DFT results

ωB97X-D3(BJ) gives gaseous Ir(cyclo[CH2CHCHCHCHCH])(EtCp) a molecular dipole moment of 1.14 D.